First-principles data

With transition-state theory on HSE06-D3(BJ)//r²SCAN+rVV10 (no better than guessing on published processes), we obtain for the initial uptake of (1-ethyl-1,4-cyclohexadiene)(ethylbenzene)ruthenium with no inhibitor on Si(100)-(2×1), with one H on each dimer atom versus amorphous SiO2 with 4.1 OH per nm² (precursor at 10 Pa) (remark: r2SCAN+rVV10 missed its lab check on sticking probabilities; first steps on ideal surfaces, not a film's selectivity; one patch of a glass that a learned potential made; the limits are for a further step that takes 1 s or no time; the reference surface relaxed to a lower form; the slab has a lower form; this approach missed its lab check on selectivity; uptake on H-terminated Si is rough; uptake on SiO2 is rough) a lower bound for the base-10 logarithm of the ratio of uptake rates on H-passivated Si versus SiO2 at 150 °C of -5.2, a lower bound for the base-10 logarithm of the ratio of uptake rates on H-passivated Si versus SiO2 at 250 °C of -5.5, a lower bound for the base-10 logarithm of the ratio of uptake rates on H-passivated Si versus SiO2 at 350 °C of -5.2, an upper bound on log10 of the ratio of the uptake rate on H-terminated Si to that on SiO2 at 150 °C of -0.1, an upper bound on log10 of the ratio of the uptake rate on H-terminated Si to that on SiO2 at 250 °C of 2.3 and an upper bound on log10 of the ratio of the uptake rate on H-terminated Si to that on SiO2 at 350 °C of 2.9.